Cd4OS3 (space group Pmn21), Cd vacancy, site 4b at 0.23 0.68 0.0, in the growth that favours it most
functional: r2SCAN with HSE06 band edges
defect formation energy ΔHD,q (q = +4, EF = EV): 0.73 eV
defect formation energy ΔHD,q (q = +3, EF = EV): 0.99 eV
defect formation energy ΔHD,q (q = +2, EF = EV): 1.48 eV
defect formation energy ΔHD,q (q = 0, EF = EV): 3.46 eV
defect formation energy ΔHD,q (q = -1, EF = EV): 4.70 eV
defect formation energy ΔHD,q (q = -2, EF = EV): 5.72 eV

ordered Ba0.5Sr0.5O (space group #166), Fe replacing Sr, growth conditions most conducive to defect formation
functional: r2SCAN with HSE06 band edges
defect formation energy ΔHD,q (q = -2, EF = EV): 9.88 eV

double perovskite Ba2MgWO6 (space group #225), K replacing Ba, growth conditions most conducive to defect formation
functional: r2SCAN with HSE06 band edges
remark: further charges may be stable
defect formation energy ΔHD,q (q = +1, EF = EV): 1.70 eV
defect formation energy ΔHD,q (q = 0, EF = EV): 1.51 eV
defect formation energy ΔHD,q (q = -1, EF = EV): 2.30 eV

CuAu-ordered Ga0.5Al0.5N, antisite Ga on the Al sublattice, growth conditions most conducive to defect formation
functional: r2SCAN with HSE06 band edges
defect formation energy ΔHD,q (q = 0, EF = EV): 0.05 eV

RbGaCr2O8 (space group #12), Ni replacing Ga, in equilibrium with the competing phases the host would decompose into
functional: r2SCAN with HSE06 band edges
defect formation energy ΔHD,q (q = +1, EF = EV): -0.33 eV
defect formation energy ΔHD,q (q = 0, EF = EV): 0.81 eV
defect formation energy ΔHD,q (q = -1, EF = EV): 2.56 eV

α-Mg2V2O7 (space group P21/c), Al on Mg's site, site 4e at 0.15 0.12 0.46, in the growth that favours it most
functional: r2SCAN with HSE06 band edges
remark: further charges may be stable
defect formation energy ΔHD,q (q = +1, EF = EV): -2.81 eV
defect formation energy ΔHD,q (q = 0, EF = EV): 0.94 eV

YP5 (space group #11), As replacing P, 2e site at (0.28, 0.25, 0.89), most favorable growth conditions for the defect
functional: r2SCAN with HSE06 band edges
defect formation energy ΔHD,q (q = 0, EF = EV): 0.10 eV

CaHfS3 (space group #62), Ca-site vacancy, growth conditions most conducive to defect formation
functional: r2SCAN with HSE06 band edges
remark: further charges may be stable
defect formation energy ΔHD,q (q = +4, EF = EV): 0.53 eV
defect formation energy ΔHD,q (q = +2, EF = EV): 0.69 eV
defect formation energy ΔHD,q (q = 0, EF = EV): 2.23 eV
defect formation energy ΔHD,q (q = -2, EF = EV): 3.40 eV

TiSn9O20 (space group #12), H in an interstitial position, growth conditions most conducive to defect formation
functional: r2SCAN with HSE06 band edges
remark: further charges may be stable
defect formation energy ΔHD,q (q = +1, EF = EV): -2.06 eV
defect formation energy ΔHD,q (q = 0, EF = EV): 0.77 eV

Bi2SiO5 (space group Cmc21), Si vacancy, in the growth that favours it most
functional: r2SCAN with HSE06 band edges
defect formation energy ΔHD,q (q = +4, EF = EV): 1.24 eV
defect formation energy ΔHD,q (q = +3, EF = EV): 1.51 eV
defect formation energy ΔHD,q (q = 0, EF = EV): 3.74 eV
defect formation energy ΔHD,q (q = -1, EF = EV): 5.63 eV
defect formation energy ΔHD,q (q = -3, EF = EV): 9.92 eV
defect formation energy ΔHD,q (q = -4, EF = EV): 11.42 eV

ordered Hg0.25Cd0.75S (space group #215), Li replacing Cd, growth conditions most conducive to defect formation
functional: r2SCAN+rVV10 with HSE06 band edges
defect formation energy ΔHD,q (q = +1, EF = EV): 0.62 eV
defect formation energy ΔHD,q (q = -1, EF = EV): 1.29 eV

spinel MgIn2S4, H in an interstitial position, growth conditions most conducive to defect formation
functional: r2SCAN with HSE06 band edges
defect formation energy ΔHD,q (q = +1, EF = EV): -0.29 eV
defect formation energy ΔHD,q (q = -1, EF = EV): 4.24 eV

half-Heusler TmPtSb, Se replacing Sb, growth conditions most conducive to defect formation
functional: r2SCAN with HSE06 band edges
defect formation energy ΔHD,q (q = +1, EF = EV): 1.57 eV
defect formation energy ΔHD,q (q = 0, EF = EV): 2.18 eV

CdZn2Te3 (space group #9), Al replacing Zn, Wyckoff 4a (0.0, 0.42, 0.0), at the chemical potential limit that most favors the defect
functional: r2SCAN+rVV10 with HSE06 band edges
defect formation energy ΔHD,q (q = +1, EF = EV): -0.90 eV
defect formation energy ΔHD,q (q = 0, EF = EV): 1.10 eV
defect formation energy ΔHD,q (q = -1, EF = EV): 3.37 eV

Ruddlesden-Popper Sr2SnO4 (space group #139), native Sn interstitial, growth conditions most conducive to defect formation
functional: r2SCAN with HSE06 band edges
remark: further charges may be stable
defect formation energy ΔHD,q (q = +4, EF = EV): -4.88 eV
defect formation energy ΔHD,q (q = +3, EF = EV): -2.72 eV
defect formation energy ΔHD,q (q = +2, EF = EV): -1.18 eV
defect formation energy ΔHD,q (q = +1, EF = EV): 2.74 eV
defect formation energy ΔHD,q (q = 0, EF = EV): 6.66 eV

Mg6Se5S (space group C2/m), interstitial S, in the growth that favours it most
functional: r2SCAN with HSE06 band edges
remark: further charges may be stable
defect formation energy ΔHD,q (q = 0, EF = EV): 1.81 eV
defect formation energy ΔHD,q (q = -1, EF = EV): 5.44 eV
defect formation energy ΔHD,q (q = -2, EF = EV): 8.35 eV